Computed values

When Ba2CuMoO6 (I4/mmm) is calculated with r2SCAN+U, the electrons per atom (filled shells, O 2p) is 5.1 and the band centre from the valence band top (filled shells, O 2p) is -2.14 eV.
When Co₁₂PrB₆ (No. 166) is calculated with r2SCAN, the electrons per atom (filled shells, Pr 5d) is 2.2, the band centre from the Fermi level (filled shells, Pr 5d) is -2.99 eV, the electrons per atom (filled shells, Co 3d) is 7.8, the band centre from the Fermi level (filled shells, Co 3d) is -2.30 eV, the electrons per atom (filled shells, B 2p) is 2.7 and the band centre from the Fermi level (filled shells, B 2p) is -4.33 eV.
When C15H8Br2O3 (P-1) is calculated with r2SCAN+rVV10, the electrons per atom (filled shells, Br 4p) is 5.0 and the band centre from the valence band top (filled shells, Br 4p) is -2.54 eV.
We ran r2SCAN+U on CuMg(SO4)2 (P21/c) and found that its electrons per atom (filled shells, Cu 3d) is 9.2, its band centre from the valence band top (filled shells, Cu 3d) is -3.24 eV, its electrons per atom (filled shells, S 3p) is 1.2, its band centre from the valence band top (filled shells, S 3p) is -6.30 eV, its electrons per atom (filled shells, O 2p) is 5.0 and its band centre from the valence band top (filled shells, O 2p) is -3.06 eV.
We ran r2SCAN on Zn₂CsHP₂O₈ (No. 64) and found that its electrons per atom (filled shells, P 3p) is 1.1, its band centre from the valence band top (filled shells, P 3p) is -4.99 eV, its electrons per atom (filled shells, O 2p) is 5.1 and its band centre from the valence band top (filled shells, O 2p) is -2.83 eV.
We ran r2SCAN on TiAs2O7 (P21/c) and found that its electrons per atom (filled shells, Ti 3d) is 1.9, its band centre from the valence band top (filled shells, Ti 3d) is -3.15 eV, its electrons per atom (filled shells, As 4s) is 0.5, its band centre from the valence band top (filled shells, As 4s) is -8.53 eV, its electrons per atom (filled shells, As 4p) is 1.1 and its band centre from the valence band top (filled shells, As 4p) is -4.64 eV.
When TlAgMn2Br6 (C2/c) is calculated with r2SCAN+U+rVV10, the electrons per atom (filled shells, Tl 6s) is 2.0, the band centre from the valence band top (filled shells, Tl 6s) is -3.45 eV, the electrons per atom (filled shells, Tl 6p) is 0.9, the electrons per atom (filled shells, Ag 4d) is 9.9, the band centre from the valence band top (filled shells, Ag 4d) is -2.16 eV and the electrons per atom (filled shells, Mn 3d) is 5.2.
When BiNiSe (P3m1) is calculated with r2SCAN+rVV10, the electrons per atom (filled shells, Bi 6s) is 1.9, the band centre from the Fermi level (filled shells, Bi 6s) is -10.92 eV, the electrons per atom (filled shells, Bi 6p) is 3.0, the band centre from the Fermi level (filled shells, Bi 6p) is -3.09 eV, the electrons per atom (filled shells, Ni 3d) is 8.8 and the band centre from the Fermi level (filled shells, Ni 3d) is -2.00 eV.
When SrSn5 (Immm) is calculated with r2SCAN, the electrons per atom (filled shells, Sn 5s) is 1.6, the band centre from the Fermi level (filled shells, Sn 5s) is -6.90 eV, the electrons per atom (filled shells, Sn 5p) is 2.6 and the band centre from the Fermi level (filled shells, Sn 5p) is -2.82 eV.
We ran r2SCAN on AlCuLa₂S₅ (No. 36) and found that its electrons per atom (filled shells, La 5d) is 1.8, its electrons per atom (filled shells, La 4f) is 0.2, its band centre from the valence band top (filled shells, La 4f) is -1.88 eV, its electrons per atom (filled shells, Cu 3d) is 9.7, its band centre from the valence band top (filled shells, Cu 3d) is -1.82 eV and its electrons per atom (filled shells, Al 3p) is 1.6.
We ran r2SCAN on Hg₂YKF₈ (No. 47) and found that its electrons per atom (filled shells, K 3p) is 6.0, its band centre from the valence band top (filled shells, K 3p) is -9.03 eV, its electrons per atom (filled shells, Y 4d) is 0.9, its band centre from the valence band top (filled shells, Y 4d) is -3.00 eV, its electrons per atom (filled shells, Hg 5d) is 9.9 and its band centre from the valence band top (filled shells, Hg 5d) is -3.49 eV.
When Al₈Ni₄Y (No. 139) is calculated with r2SCAN, the electrons per atom (filled shells, Y 4d) is 2.5, the band centre from the Fermi level (filled shells, Y 4d) is -2.75 eV, the electrons per atom (filled shells, Ni 3d) is 8.9, the band centre from the Fermi level (filled shells, Ni 3d) is -2.39 eV, the electrons per atom (filled shells, Al 3p) is 2.3 and the band centre from the Fermi level (filled shells, Al 3p) is -4.09 eV.
When BeRb₂GeBr₆ (No. 146) is calculated with r2SCAN+rVV10, the electrons per atom (filled shells, Rb 4p) is 6.0, the band centre from the valence band top (filled shells, Rb 4p) is -10.34 eV, the electrons per atom (filled shells, Ge 4s) is 1.9, the band centre from the valence band top (filled shells, Ge 4s) is -5.73 eV, the electrons per atom (filled shells, Ge 4p) is 1.8 and the electrons per atom (filled shells, Br 4p) is 5.4.
When MgCa₂O₃ (No. 164) is calculated with r2SCAN, the electrons per atom (filled shells, O 2p) is 5.4 and the band centre from the valence band top (filled shells, O 2p) is -1.32 eV.
We ran r2SCAN+rVV10 on Th₄EuAs₅ (No. 12) and found that its electrons per atom (filled shells, As 4s) is 1.4, its band centre from the Fermi level (filled shells, As 4s) is -10.89 eV, its electrons per atom (filled shells, As 4p) is 3.7 and its band centre from the Fermi level (filled shells, As 4p) is -3.00 eV.
When BaSrPd (Imma) is calculated with r2SCAN, the electrons per atom (filled shells, Ba 5p) is 6.0, the band centre from the Fermi level (filled shells, Ba 5p) is -14.22 eV, the electrons per atom (filled shells, Pd 4d) is 9.7 and the band centre from the Fermi level (filled shells, Pd 4d) is -2.85 eV.
When Zn₄RuMg (No. 71) is calculated with r2SCAN, the electrons per atom (filled shells, Ru 4d) is 8.1, the band centre from the Fermi level (filled shells, Ru 4d) is -1.85 eV, the electrons per atom (filled shells, Zn 3d) is 10 and the band centre from the Fermi level (filled shells, Zn 3d) is -7.63 eV.
When SnLa₃ (No. 139) is calculated with r2SCAN, the electrons per atom (filled shells, La 5d) is 2.3, the band centre from the Fermi level (filled shells, La 5d) is -1.23 eV, the electrons per atom (filled shells, La 4f) is 0.1, the band centre from the Fermi level (filled shells, La 4f) is -0.86 eV, the electrons per atom (filled shells, Sn 5s) is 1.4 and the band centre from the Fermi level (filled shells, Sn 5s) is -7.12 eV.
When CdBiSe₂I (No. 12) is calculated with r2SCAN+rVV10, the electrons per atom (filled shells, Bi 6s) is 1.9, the band centre from the valence band top (filled shells, Bi 6s) is -10.18 eV, the electrons per atom (filled shells, Bi 6p) is 2.3, the electrons per atom (filled shells, Cd 4d) is 10, the band centre from the valence band top (filled shells, Cd 4d) is -8.01 eV and the electrons per atom (filled shells, Se 4p) is 4.7.
We ran r2SCAN on Rh₂SrAs₂ (No. 129) and found that its electrons per atom (filled shells, Rh 4d) is 8.4, its band centre from the Fermi level (filled shells, Rh 4d) is -2.80 eV, its electrons per atom (filled shells, As 4s) is 1.6, its band centre from the Fermi level (filled shells, As 4s) is -11.82 eV, its electrons per atom (filled shells, As 4p) is 3.7 and its band centre from the Fermi level (filled shells, As 4p) is -4.08 eV.
We ran r2SCAN on Sr2ZnTe2F2 (P-4m2) and found that its electrons per atom (filled shells, Zn 3d) is 10, its band centre from the valence band top (filled shells, Zn 3d) is -6.80 eV, its electrons per atom (filled shells, Te 5s) is 1.9, its band centre from the valence band top (filled shells, Te 5s) is -10.47 eV, its electrons per atom (filled shells, Te 5p) is 5.2 and its band centre from the valence band top (filled shells, Te 5p) is -1.74 eV.
We ran r2SCAN+U on MoBa₃NaO₆ (No. 15) and found that its electrons per atom (filled shells, Ba 5p) is 5.8, its band centre from the valence band top (filled shells, Ba 5p) is -12.23 eV, its electrons per atom (filled shells, Mo 4d) is 3.5, its band centre from the valence band top (filled shells, Mo 4d) is -4.61 eV, its electrons per atom (filled shells, O 2p) is 5.1 and its band centre from the valence band top (filled shells, O 2p) is -3.06 eV.
When Y4Te5Se (C2/m) is calculated with r2SCAN+rVV10, the electrons per atom (filled shells, Y 4d) is 1.9, the electrons per atom (filled shells, Te 5s) is 1.7, the band centre from the Fermi level (filled shells, Te 5s) is -10.46 eV, the electrons per atom (filled shells, Te 5p) is 4.6, the band centre from the Fermi level (filled shells, Te 5p) is -1.98 eV and the electrons per atom (filled shells, Se 4p) is 4.8.
We ran r2SCAN on PdIr₃Sr₂Sb₄ (No. 115) and found that its electrons per atom (filled shells, Sb 5p) is 3.5 and its band centre from the Fermi level (filled shells, Sb 5p) is -3.93 eV.
When Pt₂V₃Nb₃ (No. 25) is calculated with r2SCAN, the electrons per atom (filled shells, Nb 4d) is 4.3, the band centre from the Fermi level (filled shells, Nb 4d) is -2.52 eV, the electrons per atom (filled shells, V 3d) is 3.9, the band centre from the Fermi level (filled shells, V 3d) is -1.57 eV, the electrons per atom (filled shells, Pt 5d) is 8.7 and the band centre from the Fermi level (filled shells, Pt 5d) is -4.49 eV.
We ran r2SCAN on IrY₅S₄ (No. 139) and found that its electrons per atom (filled shells, Y 4d) is 2.1, its electrons per atom (filled shells, Ir 5d) is 8.2, its band centre from the Fermi level (filled shells, Ir 5d) is -2.60 eV, its electrons per atom (filled shells, S 3p) is 4.7 and its band centre from the Fermi level (filled shells, S 3p) is -5.29 eV.
When ZrMgBa₂Se₅ (No. 36) is calculated with r2SCAN+rVV10, the electrons per atom (filled shells, Ba 5p) is 6.0, the band centre from the valence band top (filled shells, Ba 5p) is -12.24 eV, the electrons per atom (filled shells, Zr 4d) is 2.6, the electrons per atom (filled shells, Se 4p) is 5.1 and the band centre from the valence band top (filled shells, Se 4p) is -1.77 eV.
We ran r2SCAN on Cu₅Pt₄Rh (No. 2) and found that its electrons per atom (filled shells, Rh 4d) is 8.3, its band centre from the Fermi level (filled shells, Rh 4d) is -2.60 eV, its electrons per atom (filled shells, Pt 5d) is 9.1, its band centre from the Fermi level (filled shells, Pt 5d) is -3.35 eV, its electrons per atom (filled shells, Cu 3d) is 9.7 and its band centre from the Fermi level (filled shells, Cu 3d) is -2.50 eV.
When CuAg₂Br₂Cl (No. 36) is calculated with r2SCAN+rVV10, the electrons per atom (filled shells, Ag 4d) is 9.9, the band centre from the valence band top (filled shells, Ag 4d) is -3.62 eV, the electrons per atom (filled shells, Cu 3d) is 9.8, the band centre from the valence band top (filled shells, Cu 3d) is -1.14 eV, the electrons per atom (filled shells, Br 4p) is 5.5 and the band centre from the valence band top (filled shells, Br 4p) is -3.91 eV.
We ran r2SCAN on RuVNbTa (No. 99) and found that its electrons per atom (filled shells, Ta 5d) is 3.9, its band centre from the Fermi level (filled shells, Ta 5d) is -2.55 eV, its electrons per atom (filled shells, Nb 4d) is 4.2, its band centre from the Fermi level (filled shells, Nb 4d) is -2.45 eV, its electrons per atom (filled shells, V 3d) is 3.9 and its band centre from the Fermi level (filled shells, V 3d) is -1.45 eV.
We ran r2SCAN on MnPaO5 (C2/c) and found that its electrons per atom (filled shells, Mn 3d) is 4.7, its band centre from the Fermi level (filled shells, Mn 3d) is -3.46 eV, its electrons per atom (filled shells, Pa 6d) is 1.5, its band centre from the Fermi level (filled shells, Pa 6d) is -3.15 eV, its electrons per atom (filled shells, Pa 5f) is 1.5 and its band centre from the Fermi level (filled shells, Pa 5f) is -1.90 eV.
We ran r2SCAN+U on FeCoYb₂O₆ (No. 12) and found that its electrons per atom (filled shells, Fe 3d) is 5.7, its band centre from the valence band top (filled shells, Fe 3d) is -5.77 eV, its electrons per atom (filled shells, O 2p) is 5.0 and its band centre from the valence band top (filled shells, O 2p) is -3.00 eV.